First-principles data

compound; space group; functional; hole mass (in the ab plane) [m_e]; hole mass (along c) [m_e]
LiPbRhF6; P-31c; r2SCAN; 4.4; 1.8